Relaxed structures from a DFT study of interstitial H in amorphous In-Sn-Zn oxide (In:Sn:Zn = 4:1:1)

They can include metastable forms and reference structures, such as a clean host or a free molecule. Learned potentials proposed many of the starting structures, and made any amorphous part.

A periodic cell (HIn40O90Sn10Zn10, charge +1), relaxed in r2SCAN:
151
Lattice="12.444 0 0 0 12.444 0 0 0 12.444" pbc="T T T"
O 10.322 8.861 0.271
In 3.73 11.45 0.266
O 6.036 7.39 0.38
In 0.387 1.892 0.493
In 11.561 10.689 0.726
In 7.08 3.128 0.814
O 0.546 6.754 0.822
O 3.65 9.446 0.782
In 2.036 8.184 0.935
In 4.818 5.708 1.048
O 11.321 0.331 1.096
Zn 10.464 3.923 1.072
O 9.868 5.746 1.123
In 7.918 6.468 1.09
O 7.357 10.59 1.074
In 1.568 4.983 1.223
In 5.668 9.254 1.346
O 9.009 2.652 1.393
O 0.836 9.907 1.539
In 3.857 1.891 1.746
O 12.279 3.602 1.719
Zn 8.974 9.597 1.651
O 1.802 1.22 1.935
O 3.486 3.994 1.886
In 6.835 0.041 2.004
O 5.941 1.933 2.034
O 6.708 4.931 2.001
O 3.385 6.838 2.02
O 4.963 11.539 1.959
O 7.823 8.171 2.295
O 10.455 10.351 2.676
O 8.715 0.242 2.943
Zn 10.742 0.045 3.071
Zn 8.84 2.214 3.233
O 1.272 5.162 3.347
O 1.638 8.136 3.474
O 5.442 9.197 3.469
Sn 1.003 9.997 3.573
O 2.607 11.157 3.602
O 0.088 11.869 3.741
Sn 1.829 0.592 3.845
O 3.828 1.079 3.785
In 12.242 3.655 3.812
O 10.695 2.269 3.874
O 5.615 6.588 3.922
In 3.035 4.238 4.021
In 3.699 7.6 3.986
In 4.617 11.122 4.064
O 8.174 6.227 4.192
Sn 7.032 8.035 4.192
O 6.419 12.349 4.243
Sn 6.6 4.861 4.301
Zn 10.266 9.283 4.312
O 7.561 3.043 4.41
O 4.966 3.699 4.434
Zn 0.588 6.678 4.435
O 1.552 2.599 4.532
O 11.221 7.622 4.613
O 8.296 9.538 4.727
In 8.316 11.648 4.826
In 5.533 1.762 4.87
O 11.714 5.074 5.236
O 3.223 5.924 5.219
O 10.229 12.414 5.165
H 8.679 3.696 5.289
In 9.888 6.027 5.276
O 3.643 9.095 5.48
O 0.687 9.829 5.61
O 1.383 0.241 5.888
In 10.239 1.919 5.923
O 9.319 3.94 6.032
In 11.882 11.461 6.093
O 6.508 8.17 6.213
O 10.487 9.857 6.249
O 4.685 11.587 6.168
O 6.841 5.023 6.414
O 1.131 7.07 6.427
O 3.456 1.907 6.627
Sn 1.475 2.218 6.649
O 11.983 2.563 6.653
In 11.61 8.13 6.738
Zn 5.08 9.495 6.67
O 9.483 7.434 6.825
O 6.145 1.824 6.901
In 2.151 8.875 6.932
O 8.031 11.447 6.947
O 1.521 4.158 7.132
Zn 12.001 4.512 7.189
Sn 2.658 5.791 7.16
In 8.304 9.242 7.227
In 3.021 12.247 7.281
In 7.68 3.346 7.419
O 8.916 1.62 7.51
O 4.354 4.833 7.623
In 5.833 6.494 7.573
In 6.161 12.25 7.707
O 3.683 7.441 7.902
O 11.248 12.341 7.897
O 11.394 6.137 8.068
In 4.529 2.845 8.166
O 5.883 10.206 8.248
O 2.63 10.408 8.305
O 1.547 1.062 8.425
O 0.369 8.797 8.419
Sn 9.292 12.285 8.502
O 7.56 7.663 8.666
In 9.393 6.612 8.78
O 4.37 0.304 8.93
O 9.459 10.281 8.914
O 8.718 4.63 9.045
O 11.961 3.274 9.201
O 1.87 5.809 9.235
O 6.416 3.074 9.252
In 12.044 1.151 9.377
In 0.129 7.027 9.634
O 7.464 12.38 9.584
O 5.667 6.014 9.712
In 4.422 10.47 9.716
O 3.161 3.006 9.834
O 9.976 1.099 10.045
In 1.196 10.004 10.018
In 1.144 4.07 10.203
In 3.428 6.972 10.207
O 10.534 7.731 10.246
In 10.262 3.783 10.348
In 2.758 0.953 10.365
Zn 7.397 1.7 10.378
O 4.695 8.546 10.431
Sn 6.972 4.675 10.454
In 6.626 7.807 10.636
Sn 9.985 9.624 10.749
O 2.692 11.243 10.848
O 11.755 5.403 10.923
O 1.626 8.125 10.911
O 11.875 10.423 11.028
O 0.771 0.996 11.081
O 7.937 9.369 11.056
O 8.221 3.273 11.29
O 7.979 6.196 11.35
Zn 3.736 3.8 11.508
O 5.469 11.068 11.459
Sn 7.423 11.274 11.52
O 9.47 11.366 11.81
O 3.355 5.711 11.896
O 10.989 2.735 11.985
O 5.649 4.084 11.989
O 1.718 3.517 12.121
O 7.518 0.774 12.281
O 3.763 1.078 12.258
In 9.719 1.055 12.29
In 11.118 6.886 12.389

A periodic cell (HIn40O90Sn10Zn10, charge +1), relaxed in HSE06:
151
Lattice="12.444 0 0 0 12.444 0 0 0 12.444" pbc="T T T"
In 3.751 11.414 0.243
O 10.339 8.846 0.255
O 6.045 7.413 0.399
In 0.374 1.881 0.481
In 11.566 10.667 0.719
In 7.073 3.157 0.825
O 0.6 6.76 0.798
O 3.637 9.426 0.794
In 4.828 5.724 1.032
O 11.314 0.309 1.076
Zn 10.442 3.914 1.071
O 9.88 5.756 1.091
In 7.927 6.473 1.094
O 7.335 10.572 1.061
In 1.537 4.946 1.199
In 2.049 8.176 1.175
O 8.984 2.653 1.395
In 5.653 9.245 1.38
Zn 8.965 9.59 1.628
O 0.816 9.913 1.597
In 3.841 1.89 1.729
O 12.267 3.589 1.71
O 3.468 3.99 1.859
In 6.834 0.037 1.985
O 1.777 1.262 1.959
O 5.925 1.913 1.966
O 6.702 4.957 2
O 4.971 11.517 1.954
O 3.47 6.845 2.097
O 7.85 8.15 2.324
O 10.448 10.348 2.656
O 8.694 0.235 2.948
Zn 10.727 0.006 3.058
Zn 8.84 2.208 3.236
O 1.269 5.162 3.316
O 1.671 8.171 3.472
O 5.463 9.205 3.499
Sn 1.025 10.037 3.61
O 2.62 11.192 3.625
O 3.827 1.112 3.772
In 12.249 3.65 3.799
O 0.096 11.89 3.757
Sn 1.835 0.621 3.854
O 10.682 2.305 3.897
In 3.037 4.242 3.985
O 5.642 6.595 4.006
In 3.735 7.581 4.054
In 4.632 11.145 4.056
O 8.18 6.225 4.233
Sn 7.051 8.039 4.213
O 6.415 12.376 4.241
Sn 6.608 4.866 4.338
Zn 10.257 9.288 4.302
O 7.555 3.058 4.411
O 4.969 3.711 4.41
Zn 0.601 6.671 4.442
O 1.555 2.619 4.542
O 11.232 7.63 4.618
O 8.291 9.555 4.727
In 8.302 11.658 4.836
In 5.531 1.781 4.87
O 11.708 5.075 5.205
O 3.186 5.896 5.218
O 10.214 12.429 5.159
H 8.695 3.711 5.306
In 9.903 6.041 5.283
O 3.629 9.076 5.504
O 0.693 9.851 5.61
O 1.391 0.26 5.885
In 10.248 1.925 5.933
O 9.317 3.946 6.052
In 11.87 11.477 6.084
O 6.523 8.179 6.232
O 10.496 9.876 6.226
O 4.676 11.588 6.159
O 6.833 5.007 6.439
O 1.134 7.068 6.43
O 3.447 1.91 6.648
Sn 1.475 2.22 6.66
O 11.99 2.57 6.65
In 11.605 8.156 6.721
Zn 5.083 9.501 6.662
O 9.498 7.453 6.825
O 6.136 1.82 6.898
In 2.139 8.867 6.945
O 8.021 11.443 6.95
O 1.523 4.152 7.149
Zn 12.009 4.524 7.155
Sn 2.659 5.781 7.166
In 8.3 9.244 7.244
In 3.02 12.25 7.279
In 7.683 3.335 7.429
O 8.915 1.616 7.505
O 4.351 4.83 7.618
In 5.836 6.486 7.589
In 6.151 12.251 7.71
O 3.672 7.421 7.899
O 11.237 12.356 7.88
O 11.387 6.131 8.054
In 4.532 2.852 8.165
O 5.863 10.224 8.246
O 2.621 10.409 8.291
O 1.536 1.061 8.424
O 0.342 8.813 8.377
Sn 9.288 12.282 8.497
O 7.577 7.666 8.67
In 9.399 6.619 8.769
O 4.356 0.292 8.925
O 9.462 10.287 8.912
O 8.741 4.642 9.072
O 6.428 3.077 9.243
O 11.954 3.256 9.227
O 1.87 5.789 9.23
In 12.038 1.144 9.377
In 0.123 7.025 9.59
O 7.467 12.376 9.575
O 5.708 6 9.695
In 4.413 10.456 9.706
O 3.174 2.985 9.837
O 9.987 1.047 10.043
In 1.184 9.997 9.997
In 1.151 4.056 10.171
In 3.379 7.006 10.222
O 10.535 7.736 10.225
In 2.752 0.936 10.366
Zn 7.393 1.691 10.385
In 10.281 3.814 10.369
O 4.704 8.529 10.401
Sn 6.99 4.669 10.454
In 6.627 7.793 10.638
Sn 9.988 9.616 10.741
O 1.588 8.107 10.785
O 2.69 11.22 10.834
O 11.748 5.417 10.918
O 7.941 9.359 11.037
O 11.878 10.405 11.027
O 0.769 0.995 11.074
O 8.216 3.267 11.292
O 7.952 6.191 11.375
O 5.473 11.067 11.431
Zn 3.741 3.84 11.479
Sn 7.424 11.252 11.51
O 9.465 11.333 11.812
O 3.379 5.733 11.896
O 10.965 2.716 11.983
O 5.659 4.092 11.981
O 1.698 3.524 12.09
O 7.54 0.736 12.269
O 3.714 1.028 12.275
In 9.717 1.03 12.272
In 11.154 6.889 12.386

A periodic cell (HIn40O90Sn10Zn10, charge +1), relaxed in r2SCAN:
151
Lattice="12.444 0 0 0 12.444 0 0 0 12.444" pbc="T T T"
O 10.31 8.797 0.182
In 3.662 11.418 0.27
In 0.399 1.888 0.402
O 6.055 7.406 0.478
In 11.594 10.599 0.613
O 0.616 6.788 0.741
O 3.545 9.395 0.695
In 7.162 3.11 0.902
O 11.356 0.268 0.986
O 9.971 5.685 1.028
O 7.279 10.475 1.029
Zn 10.492 3.845 1.137
In 1.609 4.981 1.139
In 4.881 5.695 1.113
In 8.02 6.425 1.147
In 2.017 8.173 1.336
O 9.087 2.493 1.382
In 5.531 9.233 1.387
Zn 8.93 9.547 1.523
In 3.906 1.934 1.631
O 0.806 9.933 1.648
O 12.377 3.59 1.664
O 1.839 1.191 1.797
O 5.963 1.847 1.942
O 3.538 4.016 1.865
O 6.802 4.915 2.049
O 4.911 11.389 1.995
In 6.767 12.382 2.045
O 3.535 6.911 2.149
O 8.016 8.061 2.391
O 10.496 10.259 2.497
O 8.715 12.43 2.776
Zn 10.702 12.219 2.853
Zn 9.126 1.849 3.18
O 1.398 5.288 3.286
O 5.437 9.092 3.513
O 3.809 1.167 3.646
O 1.622 8.2 3.607
O 2.594 11.173 3.597
Sn 1.872 0.649 3.72
In 12.345 3.87 3.741
Sn 0.933 10.087 3.675
O 0.044 12.025 3.707
O 10.442 3.135 3.853
In 3.162 4.239 3.973
O 5.683 6.52 3.983
In 3.767 7.581 4.117
Zn 10.128 9.234 4.098
H 8.825 3.727 4.17
Sn 7.094 7.979 4.25
In 4.622 10.986 4.155
O 7.973 3.253 4.337
O 6.453 12.316 4.251
O 5.123 3.572 4.434
O 1.586 2.679 4.45
Sn 6.678 4.846 4.461
O 8.262 6.234 4.471
Zn 0.576 6.743 4.645
O 8.237 9.547 4.66
O 10.055 0.593 4.856
O 11.203 7.829 4.875
In 8.436 11.641 4.888
In 5.241 1.551 5.106
O 11.852 5.196 5.279
O 3.3 5.86 5.251
O 3.591 9.215 5.495
In 10.007 6.173 5.625
O 10.396 10.582 5.631
O 0.557 10.06 5.669
O 1.56 0.287 5.754
In 10.125 2.438 5.839
In 11.832 12.136 5.874
O 4.663 11.913 6.087
O 6.447 8.067 6.263
O 12.017 1.943 6.454
O 6.844 4.929 6.537
O 3.517 2.005 6.59
Sn 1.524 2.255 6.55
O 1.234 7.057 6.562
O 9.667 4.283 6.678
In 11.199 9.023 6.742
In 1.946 8.957 6.846
Zn 4.846 9.028 6.923
O 6.211 1.845 6.97
O 9.419 7.886 7
O 7.989 11.455 6.973
O 1.385 4.142 7.126
Zn 11.837 4.489 7.238
Sn 2.659 5.76 7.178
In 2.987 12.228 7.274
O 9.002 1.645 7.478
In 7.819 3.38 7.546
In 7.827 9.27 7.526
O 4.32 4.78 7.649
In 5.805 6.352 7.712
In 6.144 12.252 7.702
O 3.832 7.433 7.838
O 11.264 12.123 7.933
O 11.232 6.161 7.981
In 4.604 2.826 8.198
O 5.831 10.15 8.158
O 1.583 1.072 8.334
O 0.158 8.99 8.272
O 2.647 10.359 8.255
Sn 9.289 12.288 8.459
In 9.342 6.655 8.781
O 7.407 7.516 8.769
O 9.451 10.222 8.815
O 4.357 0.228 8.921
O 11.9 3.269 9.039
In 12.031 1.14 9.22
O 8.665 4.689 9.219
O 1.899 5.774 9.189
O 6.441 3.049 9.326
In 0.09 7.057 9.328
O 7.452 12.339 9.556
In 4.389 10.459 9.723
O 3.197 2.992 9.809
O 5.572 5.908 9.861
In 1.135 10.053 9.912
O 9.992 1.062 10.008
In 1.1 4.042 10.121
O 10.537 7.712 10.203
In 2.758 0.957 10.338
In 10.274 3.798 10.349
In 3.329 6.998 10.28
Zn 7.333 1.648 10.44
O 4.664 8.526 10.403
O 1.508 8.111 10.547
Sn 6.966 4.638 10.571
Sn 9.948 9.591 10.687
O 11.805 5.382 10.788
In 6.547 7.728 10.774
O 2.632 11.24 10.811
O 0.752 1.073 10.945
O 7.879 9.35 10.911
O 11.839 10.418 10.957
O 8.212 3.226 11.376
Zn 3.757 3.896 11.429
O 7.94 6.188 11.454
O 5.416 11.046 11.452
Sn 7.38 11.224 11.511
O 9.435 11.292 11.779
O 11.004 2.724 11.949
O 1.748 3.521 12.032
O 3.339 5.755 11.997
O 5.631 4.058 12.091
O 7.513 0.697 12.239
O 3.776 1.01 12.209
In 9.722 1.008 12.217
In 11.189 6.846 12.265

A periodic cell (HIn40O90Sn10Zn10, charge +1), relaxed in HSE06:
151
Lattice="12.444 0 0 0 12.444 0 0 0 12.444" pbc="T T T"
O 10.326 8.791 0.175
In 3.703 11.386 0.243
In 0.388 1.89 0.4
O 6.038 7.417 0.465
In 11.599 10.591 0.618
O 0.644 6.79 0.733
O 3.552 9.387 0.72
In 7.142 3.12 0.897
O 11.345 0.26 0.978
O 9.967 5.697 0.996
O 7.27 10.478 1.022
Zn 10.476 3.848 1.127
In 1.591 4.965 1.142
In 4.877 5.699 1.093
In 8.011 6.417 1.133
O 9.063 2.504 1.371
In 2.029 8.165 1.378
In 5.54 9.219 1.411
Zn 8.919 9.532 1.522
In 3.885 1.923 1.63
O 12.357 3.589 1.664
O 0.797 9.916 1.671
O 1.806 1.244 1.833
O 5.945 1.822 1.879
O 3.53 4.008 1.854
O 6.78 4.93 2.014
O 4.919 11.379 1.998
In 6.765 12.376 2.053
O 3.56 6.91 2.166
O 7.993 8.039 2.377
O 10.484 10.263 2.477
O 8.7 0.015 2.803
Zn 10.697 12.213 2.856
Zn 9.103 1.88 3.173
O 1.393 5.267 3.274
O 5.449 9.091 3.525
O 1.64 8.212 3.613
O 2.608 11.205 3.614
Sn 1.865 0.669 3.736
O 3.791 1.209 3.651
In 12.34 3.86 3.743
Sn 0.971 10.104 3.677
O 0.056 12.02 3.712
O 10.445 3.117 3.872
In 3.161 4.225 3.957
O 5.7 6.53 4.035
In 3.781 7.562 4.132
Zn 10.151 9.248 4.095
H 8.824 3.751 4.19
In 4.633 10.982 4.155
O 7.967 3.292 4.327
Sn 7.113 7.989 4.257
O 6.438 12.324 4.257
O 5.129 3.578 4.443
O 1.58 2.688 4.471
Sn 6.671 4.859 4.508
O 8.26 6.243 4.5
O 8.25 9.572 4.58
Zn 0.582 6.739 4.651
O 10.063 0.573 4.876
O 11.199 7.822 4.884
In 8.429 11.643 4.893
In 5.218 1.551 5.12
O 3.279 5.837 5.237
O 11.844 5.196 5.265
O 3.596 9.197 5.489
In 10.009 6.169 5.633
O 10.41 10.569 5.643
O 0.57 10.055 5.65
O 1.542 0.3 5.762
In 10.124 2.42 5.845
In 11.828 12.13 5.875
O 4.646 11.914 6.083
O 6.494 8.103 6.264
O 12.016 1.988 6.466
O 3.504 2 6.61
Sn 1.519 2.259 6.567
O 6.842 4.928 6.566
O 1.263 7.06 6.569
O 9.658 4.271 6.663
In 11.204 9.01 6.731
In 1.947 8.964 6.827
Zn 4.865 9.013 6.91
O 6.191 1.836 6.974
O 9.429 7.892 7.017
O 7.987 11.449 6.972
O 1.397 4.144 7.138
Zn 11.843 4.479 7.224
Sn 2.675 5.755 7.173
In 2.98 12.233 7.276
O 8.984 1.645 7.474
In 7.829 3.384 7.561
O 4.321 4.772 7.65
In 7.833 9.273 7.566
In 5.808 6.347 7.735
In 6.138 12.248 7.697
O 3.869 7.41 7.807
O 11.25 12.159 7.922
O 11.232 6.145 7.988
In 4.606 2.829 8.2
O 5.829 10.157 8.152
O 2.636 10.356 8.236
O 1.571 1.067 8.337
O 0.153 8.988 8.255
Sn 9.283 12.292 8.457
In 9.35 6.663 8.786
O 7.414 7.514 8.775
O 9.441 10.24 8.837
O 4.344 0.207 8.917
O 11.911 3.267 9.071
In 12.025 1.144 9.234
O 8.694 4.698 9.237
O 1.912 5.778 9.186
O 6.457 3.064 9.31
In 0.089 7.058 9.309
O 7.453 12.34 9.541
In 4.387 10.453 9.704
O 3.207 2.967 9.815
O 5.594 5.902 9.857
In 1.133 10.044 9.902
O 9.993 1.038 10.006
In 1.107 4.059 10.114
O 10.539 7.722 10.194
In 2.747 0.94 10.341
In 3.314 7.008 10.294
Zn 7.346 1.648 10.431
In 10.295 3.828 10.363
O 4.661 8.516 10.371
O 1.501 8.106 10.508
Sn 6.974 4.638 10.57
Sn 9.953 9.591 10.693
O 11.81 5.401 10.791
In 6.542 7.729 10.774
O 2.638 11.216 10.795
O 7.882 9.345 10.915
O 0.75 1.065 10.953
O 11.851 10.396 10.967
O 8.199 3.232 11.377
Zn 3.755 3.903 11.419
O 5.43 11.046 11.418
O 7.916 6.19 11.457
Sn 7.39 11.216 11.506
O 9.437 11.277 11.776
O 10.989 2.716 11.943
O 1.726 3.537 12.02
O 3.348 5.76 11.986
O 5.63 4.059 12.072
O 7.537 0.678 12.218
O 3.72 0.974 12.232
In 9.719 1 12.209
In 11.21 6.856 12.271

A periodic cell (HIn40O90Sn10Zn10, charge -1), relaxed in r2SCAN:
151
Lattice="12.444 0 0 0 12.444 0 0 0 12.444" pbc="T T T"
O 5.986 7.315 0.241
In 3.738 11.517 0.211
O 10.277 8.835 0.294
In 0.382 1.907 0.493
In 7.077 3.041 0.708
O 3.673 9.531 0.835
In 11.534 10.693 0.753
O 0.581 6.769 0.874
In 2.06 8.221 0.888
In 4.815 5.628 0.966
In 7.918 6.485 1
O 11.331 0.345 1.108
Zn 10.438 3.91 1.133
O 9.864 5.745 1.071
O 7.179 10.605 1.055
In 1.63 4.979 1.22
In 5.673 9.098 1.246
O 8.975 2.684 1.467
O 0.84 9.915 1.538
Zn 8.899 9.705 1.644
O 12.285 3.65 1.69
In 3.949 1.748 1.802
O 3.553 3.916 1.867
O 6.694 4.969 1.856
O 3.417 6.853 1.929
In 6.814 0.038 2.001
O 1.806 1.237 1.954
O 4.711 12.008 1.958
O 6.049 2.006 2.182
O 7.717 8.228 2.159
O 10.452 10.329 2.648
O 8.744 0.165 2.862
Zn 10.752 0.122 3.11
Zn 8.767 2.188 3.295
O 1.391 5.106 3.343
O 5.415 9.244 3.351
O 1.642 8.133 3.462
Sn 1 10.004 3.576
O 2.582 11.212 3.649
O 0.078 11.872 3.729
O 10.715 2.266 3.823
In 12.25 3.667 3.77
O 5.641 6.659 3.849
Sn 1.794 0.64 3.876
O 3.741 1.35 3.922
H 8.036 3.878 3.857
In 3.152 4.041 4.03
In 3.663 7.5 3.955
In 4.566 11.046 4.046
Sn 7.031 8.163 4.133
O 6.326 12.193 4.139
Sn 6.712 4.988 4.169
O 8.225 6.474 4.15
Zn 10.235 9.295 4.308
O 5.195 3.678 4.424
Zn 0.558 6.633 4.378
O 1.465 2.607 4.596
O 11.208 7.621 4.603
O 8.28 9.675 4.664
In 5.681 1.686 4.823
In 8.288 11.883 4.86
O 7.948 1.824 5.049
O 10.263 0.028 5.248
O 11.73 5.088 5.169
O 3.282 5.794 5.187
In 9.829 5.942 5.305
O 3.662 9.069 5.409
O 0.688 9.841 5.609
O 1.347 0.244 5.908
In 10.046 2.043 5.879
In 11.876 11.487 6.123
O 6.507 8.236 6.154
O 4.656 11.578 6.162
O 6.871 5.1 6.295
O 10.487 9.853 6.254
O 9.525 4.081 6.373
O 1.175 7.078 6.354
Zn 5.074 9.52 6.645
O 3.341 1.96 6.705
Sn 1.367 2.236 6.707
In 11.62 8.102 6.697
O 11.857 2.422 6.765
O 9.487 7.442 6.799
O 6.026 1.779 6.931
In 2.173 8.874 6.899
O 8.015 11.446 6.962
In 7.674 3.324 7.132
Sn 2.615 5.753 7.113
In 8.326 9.24 7.131
O 1.374 4.18 7.19
Zn 11.738 4.419 7.172
In 3.001 12.285 7.259
In 5.811 6.489 7.509
O 4.331 4.828 7.594
O 8.891 1.639 7.798
O 3.692 7.423 7.825
In 6.142 12.246 7.763
O 11.288 12.186 8.028
O 11.416 6.17 8.052
In 4.547 2.856 8.166
O 5.839 10.205 8.257
O 2.596 10.418 8.286
O 0.385 8.78 8.396
O 1.472 1.037 8.456
Sn 9.317 12.169 8.49
O 7.534 7.673 8.597
In 9.396 6.647 8.747
O 4.316 0.27 8.937
O 9.422 10.19 8.93
O 6.532 3.173 9.063
O 8.797 4.711 9.145
O 1.89 5.846 9.21
O 11.942 3.303 9.28
In 11.966 1.186 9.399
In 0.131 7.038 9.625
O 7.477 12.375 9.604
O 5.659 6.018 9.668
In 4.358 10.462 9.694
Zn 7.96 1.85 9.839
O 3.151 3.006 9.807
In 1.144 10.007 10.004
O 9.94 0.948 10.133
In 1.214 4.083 10.158
In 3.468 6.902 10.199
In 2.688 0.951 10.321
O 10.524 7.73 10.258
Sn 7.004 4.663 10.389
O 4.652 8.543 10.426
In 10.319 3.965 10.456
In 6.614 7.818 10.547
Sn 9.926 9.599 10.797
O 1.64 8.14 10.929
O 2.641 11.246 10.858
O 11.837 5.465 10.967
O 0.723 0.971 11.094
O 7.861 9.405 11.078
O 11.836 10.384 11.056
O 8.257 3.235 11.238
O 7.971 6.213 11.302
O 5.419 11.127 11.402
Sn 7.373 11.36 11.504
Zn 3.73 3.544 11.618
O 5.664 4.008 11.895
O 3.337 5.592 11.853
O 9.421 11.312 11.921
O 10.945 2.734 12.01
O 1.681 3.502 12.106
O 3.747 1.244 12.179
O 7.524 0.766 12.428
In 9.684 1.049 12.366
In 11.166 6.918 12.434

A periodic cell (HIn40O90Sn10Zn10, charge -1), relaxed in HSE06:
151
Lattice="12.444 0 0 0 12.444 0 0 0 12.444" pbc="T T T"
In 3.759 11.471 0.198
O 5.988 7.339 0.264
O 10.307 8.827 0.278
In 0.374 1.899 0.487
In 7.07 3.058 0.702
In 11.538 10.681 0.743
O 0.634 6.775 0.842
O 3.67 9.501 0.852
In 4.828 5.646 0.971
O 9.88 5.761 1.042
In 7.925 6.486 1.007
O 11.319 0.33 1.087
Zn 10.422 3.909 1.131
O 7.168 10.593 1.051
In 1.607 4.947 1.198
In 2.073 8.213 1.168
In 5.673 9.09 1.292
O 8.952 2.692 1.466
Zn 8.898 9.695 1.625
O 0.823 9.935 1.594
O 12.279 3.638 1.682
In 3.928 1.733 1.775
O 3.533 3.912 1.843
O 6.69 4.988 1.852
In 6.811 0.037 1.987
O 1.781 1.269 1.976
O 3.495 6.853 2.022
O 4.718 11.977 1.957
O 6.021 1.991 2.114
O 7.732 8.214 2.183
O 10.447 10.334 2.632
O 8.722 0.166 2.883
Zn 10.737 0.091 3.096
Zn 8.777 2.178 3.296
O 1.38 5.109 3.315
O 5.446 9.266 3.388
O 1.673 8.176 3.45
Sn 1.013 10.05 3.614
O 2.591 11.244 3.678
O 0.083 11.898 3.748
O 10.711 2.285 3.829
In 12.257 3.659 3.761
Sn 1.797 0.667 3.887
O 3.739 1.372 3.9
H 8.024 3.921 3.863
O 5.663 6.676 3.913
In 3.149 4.04 3.992
In 3.689 7.476 4.034
In 4.581 11.074 4.032
O 6.325 12.233 4.142
Sn 6.711 5.003 4.202
O 8.229 6.485 4.194
Sn 7.051 8.172 4.158
Zn 10.23 9.301 4.304
O 5.194 3.686 4.393
Zn 0.558 6.623 4.391
O 1.472 2.622 4.604
O 11.219 7.628 4.614
O 8.279 9.69 4.663
In 5.667 1.704 4.819
In 8.276 11.889 4.871
O 7.934 1.874 5.062
O 11.713 5.083 5.139
O 10.245 0.044 5.249
O 3.256 5.755 5.187
In 9.832 5.949 5.327
O 3.643 9.048 5.429
O 0.687 9.861 5.607
O 1.347 0.259 5.912
In 10.053 2.057 5.876
In 11.859 11.503 6.121
O 4.644 11.571 6.15
O 6.522 8.248 6.173
O 10.492 9.871 6.239
O 6.847 5.085 6.308
O 1.185 7.068 6.348
O 9.508 4.085 6.375
Zn 5.072 9.522 6.636
O 3.331 1.952 6.725
Sn 1.366 2.232 6.718
O 11.865 2.442 6.74
In 11.61 8.125 6.685
O 9.497 7.461 6.809
O 6.004 1.76 6.925
In 2.158 8.863 6.909
O 8.007 11.444 6.967
In 7.656 3.286 7.079
Zn 11.755 4.431 7.141
Sn 2.621 5.74 7.119
O 1.382 4.172 7.196
In 8.32 9.241 7.154
In 3 12.281 7.259
In 5.811 6.475 7.536
O 4.329 4.817 7.591
O 8.883 1.633 7.79
O 3.687 7.4 7.813
In 6.13 12.238 7.766
O 11.415 6.17 8.031
O 11.272 12.209 8.014
In 4.55 2.858 8.163
O 0.36 8.791 8.347
O 5.82 10.218 8.253
O 2.591 10.412 8.271
O 1.465 1.038 8.462
Sn 9.31 12.173 8.488
O 7.549 7.675 8.61
In 9.408 6.658 8.748
O 4.304 0.252 8.933
O 9.425 10.204 8.93
O 6.554 3.191 9.03
O 8.842 4.74 9.202
O 1.9 5.812 9.206
O 11.947 3.273 9.297
In 11.967 1.165 9.412
In 0.134 7.03 9.58
O 7.48 12.37 9.601
O 5.696 6.004 9.658
In 4.351 10.448 9.688
Zn 7.959 1.853 9.814
O 3.167 2.98 9.812
In 1.137 9.992 9.981
O 9.945 0.931 10.126
In 1.218 4.058 10.124
In 3.405 6.947 10.224
O 10.532 7.741 10.237
In 2.692 0.93 10.331
Sn 7.027 4.659 10.382
O 4.662 8.524 10.388
In 10.344 3.968 10.464
In 6.614 7.803 10.559
O 1.604 8.111 10.783
Sn 9.934 9.596 10.788
O 2.64 11.213 10.846
O 11.835 5.476 10.953
O 11.843 10.377 11.05
O 0.728 0.973 11.097
O 7.872 9.394 11.066
O 8.24 3.219 11.233
O 7.939 6.207 11.332
O 5.429 11.107 11.383
Sn 7.378 11.338 11.497
Zn 3.735 3.635 11.573
O 5.673 4.016 11.881
O 3.357 5.63 11.873
O 9.421 11.29 11.91
O 10.929 2.724 12.011
O 1.676 3.512 12.076
O 3.706 1.151 12.198
In 9.677 1.036 12.346
O 7.544 0.727 12.426
In 11.2 6.92 12.42
